amorphous SiO<sub>2</sub> with 4.1×10¹⁴ OH/cm², reaction O-[C3H9Si]* + SiH(NMe2)3 → O-SiH(NMe2)2* + [C3H9Si]NMe2 (SiH(NMe2)3 = tris(dimethylamino)silane) at a full inhibitor layer of (dimethylamino)trimethylsilane (bound by SiMe3(NMe2) + H* → SiC3H9* + C2H7N; 2.8 per nm²), 10 Pa gas pressure, 1.45 nm² cell | transition-state theory on HSE06-D3(BJ)//r²SCAN+rVV10 (remark: not checked against measurements; one patch of a glass that a learned potential made; the slab has a lower form; with estimated vibrations) | log10 of the net rate per site in s⁻¹ at 150 °C, ignoring competing reactions: -31.9 | log10 of the net rate per site in s⁻¹ at 250 °C, ignoring competing reactions: -26.5 | log10 of the net rate per site in s⁻¹ at 350 °C, ignoring competing reactions: -22.8
bare Mo(110), reaction MoCl5 → MoCl4* + Cl* at a full inhibitor layer of 1-octanethiol (bound by OctSH → C8H17S* + ½ H2; 5.9 per nm²), less one molecule per cell,, 1.54 nm² cell, gas at 10 Pa | transition-state theory on rev-vdW-DF2//r²SCAN+rVV10 (remark: not checked against measurements; each molecule is taken to wait as the bound ion; from a constrained structure, not a true saddle; its electronic state is in doubt; the adsorbed precursor is ionized, so this holds only at about one per cell; the inhibitors move aside, over an unknown barrier; the reference layer relaxed to a lower form; the top may be a constrained point on the way into the layer; with estimated vibrations) | log10 of the net rate per site in s⁻¹ at 250 °C, ignoring competing reactions: -1.1 | log10 of the net rate per site in s⁻¹ at 400 °C, ignoring competing reactions: -1.0 | log10 of the net rate per site in s⁻¹ at 550 °C, ignoring competing reactions: -1.0
bare Pt(111), reaction MoCl5 → MoCl4* + Cl* at a full inhibitor layer of (dimethylamino)trimethylsilane (bound by SiMe3(NMe2) → SiC5H14N* + ½ H2; 1.8 per nm²), less one molecule per cell,, 1.67 nm² cell, gas at 10 Pa | transition-state theory on rev-vdW-DF2//r²SCAN+rVV10 (remark: not checked against measurements; an unconfirmed saddle; its electronic state is in doubt; the product can fall back, so it assumes a further step that takes 1 s; with estimated vibrations) | log10 of the net rate per site in s⁻¹ at 250 °C, ignoring competing reactions: -0.1 | log10 of the net rate per site in s⁻¹ at 400 °C, ignoring competing reactions: 0.1 | log10 of the net rate per site in s⁻¹ at 550 °C, ignoring competing reactions: 0.2
clean TiN(100), reaction [C4H9S]* + Mo(NMe2)4 → NMe2* + [C4H9S]Mo(NMe2)3 (Mo(NMe2)4 = tetrakis(dimethylamido)molybdenum) at a full inhibitor layer of butanethiol (bound by BuSH → C4H9S* + ½ H2; 5.6 per nm²), less one molecule per cell,, 10 Pa gas pressure, 1.78 nm² cell | transition-state theory on optB88-vdW//r²SCAN+rVV10 (remark: not checked against measurements; from a constrained structure, not a true saddle; its electronic state is in doubt; the final products' energy is unknown; the reference layer relaxed to a lower form; with estimated vibrations) | log10 of the net rate per site in s⁻¹ at 150 °C, ignoring competing reactions: -43.6 | log10 of the net rate per site in s⁻¹ at 250 °C, ignoring competing reactions: -36.6 | log10 of the net rate per site in s⁻¹ at 350 °C, ignoring competing reactions: -31.8
Cu (110), bare, reaction Hf(NMe2)4 → Hf(NMe2)3* + NMe2* (Hf(NMe2)4 = tetrakis(dimethylamido)hafnium) at a full inhibitor layer of butanethiol (bound by BuSH → C4H9S* + ½ H2; 5.6 per nm²), 10 Pa gas pressure, 1.08 nm² cell | transition-state theory on r²SCAN+rVV10 (remark: not checked against measurements; a surface atom is drawn up, over an unknown barrier; from a constrained structure, not a true saddle; the final products' energy is unknown; the inhibitors move aside, over an unknown barrier; with estimated vibrations) | log10 of the net rate per site in s⁻¹ at 150 °C, ignoring competing reactions: -50.1 | log10 of the net rate per site in s⁻¹ at 250 °C, ignoring competing reactions: -41.6 | log10 of the net rate per site in s⁻¹ at 350 °C, ignoring competing reactions: -35.7
amorphous Si<sub>3</sub>N<sub>4</sub> with 4.3 NH<sub>2</sub> and 4.3 NH per 100 Å² of surface, reaction [CHO2]* + Hf(NMe2)4 → NMe2* + [CHO2]Hf(NMe2)3 (Hf(NMe2)4 = tetrakis(dimethylamido)hafnium) at a full inhibitor layer of HCOOH (bound by HCOOH + NH2* → CHO2* + NH3; 4.3 per nm²), 10 Pa gas pressure, 1.16 nm² cell | transition-state theory on rev-vdW-DF2//r²SCAN+rVV10 (remark: not checked against measurements; an unconfirmed saddle; its edge-sharing tetrahedra may be unusually reactive; one patch of a glass that a learned potential made; other bonds change too; the slab has a lower form; with estimated vibrations) | log10 of the net rate per site in s⁻¹ at 150 °C, ignoring competing reactions: -6.2 | log10 of the net rate per site in s⁻¹ at 250 °C, ignoring competing reactions: -6.1 | log10 of the net rate per site in s⁻¹ at 350 °C, ignoring competing reactions: -5.9
amorphous InGaZnO<sub>4</sub> with 6.9×10¹⁴ OH/cm², reaction [C6H6N]* + MoO2Cl2 → Cl* + [C6H6N]MoO2Cl at a full inhibitor layer of aniline (bound by aniline + OH* → C6H6N* + H2O; 4.3 per nm²), less one molecule per cell,, 10 Pa gas pressure, 1.16 nm² cell | transition-state theory on rev-vdW-DF2//r²SCAN+rVV10 (remark: not checked against measurements; an unconfirmed saddle; in the adsorbed product the ligand only bridges to the surface; one patch of a glass that a learned potential made; the slab has a lower form; with estimated vibrations) | log10 of the net rate per site in s⁻¹ at 250 °C, ignoring competing reactions: -3.1 | log10 of the net rate per site in s⁻¹ at 400 °C, ignoring competing reactions: -1.6 | log10 of the net rate per site in s⁻¹ at 550 °C, ignoring competing reactions: -1.1
amorphous HfO2 with 6.7 OH per nm², reaction Hf(NMe2)4 → HfC8H24N4(H)* (in which the surface's O-H bond parts, with what it took from the surface in brackets; Hf(NMe2)4 = tetrakis(dimethylamido)hafnium) at a full inhibitor layer of benzenethiol (bound by PhSH + OH* → C6H5S* + H2O; 4.2 per nm²), 1.19 nm² cell, gas at 10 Pa | transition-state theory on optB88-vdW//r²SCAN+rVV10 (remark: not checked against measurements; a product has no bond to the surface, and might desorb; an unconfirmed saddle; one patch of a glass that a learned potential made; other bonds change too; the product can fall back, so it assumes a further step that takes 1 s; with estimated vibrations) | log10 of the net rate per site in s⁻¹ at 150 °C, ignoring competing reactions: -23.9 | log10 of the net rate per site in s⁻¹ at 250 °C, ignoring competing reactions: -20.4 | log10 of the net rate per site in s⁻¹ at 350 °C, ignoring competing reactions: -18.9
disordered RuO2 layer on Ru(0001), with 3.8 OH per nm² (a model of ruthenium's native oxide), reaction O-H* + Hf(NMe2)4 → O-Hf(NMe2)3* + HNMe2 (Hf(NMe2)4 = tetrakis(dimethylamido)hafnium) at a full inhibitor layer of aniline (bound by aniline + OH* → C6H6N* + H2O; 3.8 per nm²), less one molecule per cell,, 1.57 nm² cell, gas at 10 Pa | transition-state theory on r²SCAN+rVV10 (remark: not checked against measurements; from a constrained structure, not a true saddle; its electronic state is in doubt; one patch of a glass that a learned potential made; the top may be a constrained point on the way into the layer; with estimated vibrations) | log10 of the net rate per site in s⁻¹ at 150 °C, ignoring competing reactions: -2.7 | log10 of the net rate per site in s⁻¹ at 250 °C, ignoring competing reactions: -3.2 | log10 of the net rate per site in s⁻¹ at 350 °C, ignoring competing reactions: -3.5
amorphous TiO<sub>2</sub> with 4.1×10¹⁴ OH/cm², reaction O-H* + MoO2Cl2 → O-MoO2Cl* + HCl at a full inhibitor layer of trimethoxy(propyl)silane (bound by Si(nPr)(OMe)3 + H* → SiC5H13O2* + CH4O; 2.0 per nm²), less one molecule per cell,, 10 Pa gas pressure, 1.46 nm² cell | transition-state theory on HSE06-D3(BJ)//r²SCAN+rVV10 (remark: not checked against measurements; one patch of a glass that a learned potential made; with estimated vibrations) | log10 of the net rate per site in s⁻¹ at 250 °C, ignoring competing reactions: 2.0 | log10 of the net rate per site in s⁻¹ at 400 °C, ignoring competing reactions: 2.1 | log10 of the net rate per site in s⁻¹ at 550 °C, ignoring competing reactions: 1.6
amorphous Al<sub>2</sub>O<sub>3</sub> with 7.2×10¹⁴ OH/cm², reaction RuCpEt(CO)2 → Ru(C5H5)Et(CO)* + CO (RuCpEt(CO)2 = dicarbonyl(cyclopentadienyl)(ethyl)ruthenium), 10 Pa gas pressure, 1.11 nm² cell | transition-state theory on HSE06-D3(BJ)//r²SCAN+rVV10 (remark: r2SCAN+rVV10 missed its lab check on sticking probabilities; includes a surface proton's move; one patch of a glass that a learned potential made; the slab has a lower form; with estimated vibrations) | log10 of the net rate per site in s⁻¹ at 150 °C, ignoring competing reactions: -15.7 | log10 of the net rate per site in s⁻¹ at 250 °C, ignoring competing reactions: -13.0 | log10 of the net rate per site in s⁻¹ at 350 °C, ignoring competing reactions: -11.2 | log10 of the net rate per site in s⁻¹ at 450 °C, ignoring competing reactions: -9.9
bare Ru(0001), reaction Ru(EtCp)2 → C14H17Ru* + H* (by C-H scission; Ru(EtCp)2 = bis(ethylcyclopentadienyl)ruthenium) at a full inhibitor layer of butanethiol (bound by BuSH → C4H9S* + ½ H2; 5.7 per nm²), 1.57 nm² cell, gas at 10 Pa | transition-state theory on optB88-vdW//r²SCAN+rVV10 (remark: not checked against measurements; a structure isn't fully relaxed; from a constrained structure, not a true saddle; the final products' energy is unknown; with estimated vibrations) | log10 of the net rate per site in s⁻¹ at 150 °C, ignoring competing reactions: -52.9 | log10 of the net rate per site in s⁻¹ at 250 °C, ignoring competing reactions: -43.1 | log10 of the net rate per site in s⁻¹ at 350 °C, ignoring competing reactions: -36.4